First-principles data

α-quartz SiO2 [P3221], B on Si's site next to interstitial Na, charge -1, spin 1/2, about C1 symmetry, nucleus: Si with 4 O at 1.66 to 1.75 Å, with the most spin by PBEsol on HSE06 geometries (remark: this charge is never the stable one) → Voronoi atomic spin population ρ 0.448 electrons
a-InZnO (In:Zn = 2:1), O atom (bonded to 4 In at 2.12 to 2.38 Å), quenched structure 4, no defects by r²SCAN with semicore states (remark: such values missed their lab check; a learned potential made the glass) → ¹⁷O quadrupole coupling constant (C_Q) -1.82 MHz
wurtzite aluminium nitride, complex formed by Ti incorporated on the Al sublattice and an interstitial H atom (Ti_Al–H_i), charge -2, spin 1, about Cs symmetry, nucleus: Al with 4 N at 1.83 to 1.91 Å, 3.23 Å from the atom with the most spin, mean of 2 alike by PBEsol on HSE06 geometries → e²qQ/h of ²⁷Al -4.86 MHz, Voronoi atomic spin population ρ 0.007 electrons
reaction Rh(C2H4)2(acac)* → Rh(CH3C(O)CHC(CH2)O)(C2H4)2* + H* on Rh(211) precovered with 11.2 B per nm², 1.78 nm² cell, acac: acetylacetonate by RPBE//rev-vdW-DF2 (remark: it binds differently on the clean surface) → ΔEa,app (covered − clean), with gas-phase reference states 0.48 eV
a Ge vacancy near the interface of SiO2 on Si0.5Ge0.5(001) strained to Si, 6.4 Å into the Si0.5Ge0.5 from interface 1, at a site bonded to 2 Ge + 2 Si by HSE06 (remark: one site in one model) → net spin magnetic moment in charge state -3 1 μB, shortest Si-Ge distance across the vacancy in charge state -3 2.93 Å, maximum Hirshfeld spin moment on a single atom (Si), charge state -3 0.22 μB
Cp-covered Al-terminated Ni2Al3(10-11), lateral cell area: 1.93 nm² by rev-vdW-DF2 → φ (coverage 3.6 nm⁻²) 4.12 eV, Bader net charge per adsorbed species (mean) at 3.6/nm² -1.25 e, φ (coverage 4.1 nm⁻²) 4.22 eV, Bader net charge per adsorbed species (mean) at 4.1/nm² -1.03 e, φ (coverage 5.2 nm⁻²) 4.09 eV, Bader net charge per adsorbed species (mean) at 5.2/nm² -0.97 e
H loss from SiH3Cl* to give SiH2Cl* and H* on the Si-terminated (112) facet of tetragonal-phase WSi2 already carrying 6.4 Br adatoms per nm², lateral cell area: 1.24 nm² by harmonic transition-state theory on optB88-vdW//rev-vdW-DF2 (remark: the same calculation in rev-vdW-DF2 missed its lab check on clean surfaces' barriers; the surface itself rearranges; the layer has a lower arrangement that the search missed; the layer rearranges into a higher form than its reference, and a lower one may exist) → base-10 logarithm of the forward reaction rate constant in s⁻¹ at 200 °C -1.5, base-10 logarithm of the forward reaction rate constant in s⁻¹ at 300 °C 0.8, base-10 logarithm of the forward reaction rate constant in s⁻¹ at 400 °C 2.5
amorphous ZrO2, reaction Zr-O + CH3OH → Zr-OCH3 + H-O of one molecule with one Zr-O bond, at one 2.02 Å bond picked for a low transition state, with the attacked Zr bonded to 6 O, and the leaving O to 3 Zr at angles of 130° and 132° to the bond by PBE0-D3(BJ) on r²SCAN+rVV10 geometries (remark: barely checked against measurements; a learned potential made the glass; other bonds change too; probably about 0.2 eV too low, to judge by coupled cluster on molecules; the search is unsure in glasses with a metal; the attacked bond doesn't fully break) → TS energy (relative to the isolated molecule and bare glass) 1.09 eV, activation barrier ΔE‡ referenced to the molecule's most stable precursor state at the bond 0.72 eV
Mo (molybdenum) [Im-3m], C_i–S_Mo defect pair, supercell of 108 sites, d_pair = 2.79 Å, no host neighbors in common, CN(C–Mo) = 5 by r2SCAN (remark: not checked against measurements; the interaction reaches far, so further shells and periodic images may matter; may not be converged with the k-mesh) → E_bind (> 0 attractive, < 0 repulsive) 0.108 eV
bilayer of SnSSe (Se-Sn-S from the bottom) on SnSSe (S-Sn-Se from the bottom) midway between AbC AbC and AbC BcA stacking, site letters run upward through the stack, cations lowercase and anions uppercase by HSE06-D3(BJ) on r²SCAN+rVV10 geometries (remark: not checked against measurements; sensitive to the layer spacing, which this method didn't relax) → relative stacking energy (AbC AbC taken as zero) 31.79 meV per unit cell
amorphous Ga2O3, 11 O atoms (those within 4 Å of the defect) at an O vacancy (charge +2; the missing O was bonded to 3 Ga; nearest metals Ga at 2.2 Å, Ga at 2.5 Å, Ga at 2.5 Å, Ga at 3.0 Å and Ga at 3.6 Å) by r2SCAN (remark: not checked against measurements; a learned potential made the glass; without the cell's charged background, about 0.2 eV higher per unit of positive charge) → initial-state ⟨EB(defect) − EB(no defect)⟩ for the O 1s level of the same atoms 0.05 eV
a-GaZnO (Ga:Zn = 1:2), Ga atom (bonded to 4 O; 2.46 Å from the defect) at interstitial H (charge +1; as a hydroxyl; nearest metals Zn at 2.2 Å, Ga at 2.5 Å, Zn at 2.5 Å, Zn at 2.9 Å and Ga at 3.0 Å) by r2SCAN (remark: such values missed their lab check; a learned potential made the glass; the sign means little, as η is near 1) → C_Q(⁷¹Ga) -15.0 MHz, ηQ 0.94
polar tetragonal (P4mm) PbZr0.5Ti0.5O3(001) slab between the (001) faces of two short-circuited palladium electrodes, 16 cation planes thick, ending in (Zr,Ti)O2 below and PbO above, ordered alloy, fcc Pd strained to fit the film, single domain, polarized toward the top interface by PBEsol on r²SCAN+rVV10 geometries (remark: the same calculation in HSE06 missed its lab check; sensitive to the k-mesh; sensitive to spin) → EC − EF at the interface that the polarisation points away from 1.53 eV, electron Schottky barrier height with polarization pointing toward the interface 1.78 eV, EF − EV at the interface that the polarisation points away from 0.86 eV, hole barrier height for polarization directed toward the interface 0.61 eV
aqueous cleavage of the Si-O bond of SiF-O at a corner of the cube Si8O12, whose other corners bear H (a cluster model of SiO2) by HF with H3O⁺, microsolvated by 3 additional H2O, c(preassociated etchant) = 1 mol/L, associative path by r²SCAN-D4/SMD//B3LYP-D4 (remark: this method missed its lab check) → ΔG‡ at 25 °C (maximum rise in G from the reactants or any prior minimum) 75.3 kJ/mol, per-bond log10 TST rate (rate in s⁻¹) for 1 M preassociated etchant at T = 25 °C -0.4
Si (elemental silicon) [Fd-3m], interstitial Si at the perfect 60° dislocation, Burgers vector 1/2⟨110⟩, line along ⟨110⟩, glide plane (111), core structure: glide set, with a 5/7 ring and its core atoms paired along the line, one defect per 15.4 Å of line by HSE06 on r²SCAN geometries (remark: not checked against measurements) → equilibrium charge state q at the dislocation core for EF = E_VBM + Eg/2 0.00 e, equilibrium charge state q in the bulk for EF = E_VBM + Eg/2 2 e, ε(+2/+1) − E_VBM in the bulk 0.70 eV, ε(+1/0) − E_VBM in the bulk 0.76 eV, ε(0/-1) − E_VBM in the bulk 0.96 eV
rutile germanium(IV) oxide, Cr incorporated on the Ge sublattice (Cr_Ge), total magnetic moment 2 μB for q = 0 and 3 μB for q = -1 by r2SCAN (remark: from an extrapolated curve; such barriers missed their lab check, and real ones can be far lower) → classical activation energy for hole capture at charge -1, from the CC diagram 0.05 eV
near-interfacial V_O defect with one H atom added, a-La2O3 on a-SiO2, depth in a-La2O3 = 1.8 Å, relative to interface 1 by r2SCAN (remark: one site in one model; the defect moves or rebonds away from this site; a lower structure may be missing; the passivant doesn't stay bonded at the defect; a nearby site is lower; a lower state of another sort isn't counted; includes a wider rearrangement of the stack; an unsure charge correction; not checked against measurements) → dissociation energy for release of a free H atom, defect charge q = +2 in both initial and final states 1.08 eV
sphalerite-structure AlN:(Ga,Gd) with 8.33 at.% Ga and 8.33 at.% Gd relative to all cations, fully relaxed Al40Ga4Gd4N48 supercell, one special quasi-random structure by HSE06 on r²SCAN+rVV10 geometries (remark: not checked against measurements; 4f levels left out) → ΔEv relative to wurtzite (anion alignment) -0.23 eV, conduction band edge position relative to the wurtzite conduction band edge, aligned at the anions -0.54 eV
a-InGaO (In:Ga = 2:1), In atom (bonded to 5 O; 2.66 Å from the defect) at an O vacancy with one H 4.4 Å away (charge +1; as H on metal; the missing O was bonded to 1 In and 2 Ga; the metals nearest to the vacant site are Ga at 2.1 Å, Ga at 2.5 Å, In at 2.7 Å, In at 3.1 Å and Ga at 3.2 Å) by r2SCAN (remark: such values missed their lab check, which had only other elements; a learned potential made the glass) → QCC C_Q for In-115 192 MHz, ηQ 0.73
amorphous Ga-Zn oxide (Ga:Zn = 1:5), Zn atom (neighbours O at 1.83, 1.95 and 1.95 Å; nearest metal Zn at 2.76 Å; 3.89 Å from the defect) at an O vacancy (charge +2; the missing O was bonded to 2 Ga and 1 Zn; nearest metals Zn at 2.3 Å, Ga at 2.9 Å, Ga at 2.9 Å, Zn at 3.0 Å and Zn at 3.2 Å) by LAK ΔSCF on r²SCAN geometries (remark: not checked against measurements; a learned potential made the glass; includes a lasting rearrangement of the glass; without the cell's charged background, about 0.2 eV higher per unit of positive charge) → Zn 2p binding energy relative to the average for zinc in the defect-free film 0.71 eV
the reaction CH3O* → HCHO* + H* on Ir(100) by harmonic transition-state theory on RPBE//rev-vdW-DF2 → base-10 logarithm of the forward reaction rate constant in s⁻¹ at 200 °C 7.9, base-10 logarithm of the forward reaction rate constant in s⁻¹ at 300 °C 8.8, base-10 logarithm of the forward reaction rate constant in s⁻¹ at 400 °C 9.4, log₁₀(k_−1/s⁻¹), reverse step, per site with θ = 1 for each reacting adsorbate, T = 300 °C 6.3
loss of one H atom from adsorbed CH3NH2 to the Si/Ti-terminated Ti5Si3(0001) surface, leaving CH2NH2* and H* by harmonic transition-state theory on optB88-vdW//rev-vdW-DF2 (remark: the same calculation in rev-vdW-DF2 missed its lab check on barriers; the program warned about an electronic state) → base-10 logarithm of the forward reaction rate constant in s⁻¹ at 200 °C 7.5, base-10 logarithm of the forward reaction rate constant in s⁻¹ at 300 °C 8.4, base-10 logarithm of the forward reaction rate constant in s⁻¹ at 400 °C 9.0, log₁₀(k_−1/s⁻¹), reverse step, per site with θ = 1 for each reacting adsorbate, T = 300 °C -6.3, log10 of the fraction of gas-phase collisions with the surface that lead to reaction at 300 °C 0.0
Si interstitial defect near the interface between SiO2 and the underlying Si3N4, 6.6 Å into the amorphous Si3N4 from interface 2, bonded to 4 N at charge +4, bonded to 1 H + 2 N + 1 Si at charge -2, Fermi level at the VBM of amorphous Si3N4, against Si by HISS (remark: one site in one model; includes a wider rearrangement of the stack; its rebonding leaves an atom further out short of a bond; the defect moves or rebonds away from this site; not converged with the cell's size; not checked against measurements) → formation energy (q = +4) -7.26 eV
loss of one F atom from adsorbed HfNF2 to the Hf/N-terminated HfN(100) surface, leaving HfNF* and F* by rev-vdW-DF2 (remark: this method puts whole depositions too far uphill) → reaction energy E_rxn, non-interacting separate adsorbates 0.38 eV